Calculated properties

## Co2Rh [P-3m1], (10-10) facet, t_film = 6.7 Å
DFT (PBEsol) results
surface energy γ: 2.46 J m-2

## AlB2-type CrB2 [P6/mmm], (11-20) facet, t_film = 7.4 Å
DFT (PBEsol) results
surface energy γ: 2.82 J m-2

## 2H AlCu3 martensite, (100) facet, t_film = 8.5 Å
EAM (force field) results
surface energy γ: 1.42 J m-2

## AlLaGe [I41md], (110) facet, t_film = 4.5 Å
DFT (PBE) results
remark: doubtful: it includes the strain energy of another functional's geometry
surface energy γ: 0.94 J m-2

## CuAgS [Cmcm], (100) facet, t_film = 3.9 Å
DFT-LDA results
remark: doubtful: it includes the strain energy of another functional's geometry
surface energy γ: 0.47 J m-2

## Au [Fm-3m], (001) facet, t_film = 8.2 Å
EAM (force field) results
surface energy γ: 1.28 J m-2
observed: Au (Fm-3m): mean surface energy = 1.39 J/m² (at the melting point)

## hafnon (HfSiO4), (110) facet, t_film = 7.0 Å
DFT (PBE) results
surface energy γ: 1.21 J m-2

## ordered MgS0.6Se0.4 [Cm], (010) facet, t_film = 4.1 Å
DFT (r2SCAN) results
remark: doubtful: it includes the strain energy of another functional's geometry
surface energy γ: 0.53 J m-2

## FeLiP [P4/nmm], (100) facet, t_film = 5.5 Å
PET-OMat-S (machine-learned potential) results
surface energy γ: 1.50 J m-2

## rock-salt HfN, (001) facet, t_film = 18.2 Å
DFT (PBEsol) results
remark: doubtful: it includes the strain energy of another functional's geometry
surface energy γ: 1.77 J m-2

## ordered NbAs0.5P0.5 [Imm2], (100) facet, t_film = 8.4 Å
DFT (PBEsol) results
surface energy γ: 2.71 J m-2

## GaSe [P63/mmc], (10-10) facet, t_film = 13.1 Å
DFT (PBE) results
surface energy γ: 0.31 J m-2

## W2Ta [Fmmm], (001) facet, t_film = 13.5 Å
DFT (PBE) results
remark: doubtful: it includes the strain energy of another functional's geometry
surface energy γ: 3.33 J m-2

## ThRh2 [P63/mmc], (10-10) surface, 12.1 Å film
DFT (PBEsol) results
surface energy γ: 1.75 J m-2

## NbAs2 [C2/m], (100) facet, t_film = 4.1 Å
DFT (PBE) results
surface energy γ: 1.01 J m-2

## ordered Ta0.5Nb0.5C [C2/m], (100) facet, t_film = 6.3 Å
DFT (PBE) results
remark: doubtful: it includes the strain energy of another functional's geometry
surface energy γ: 3.27 J m-2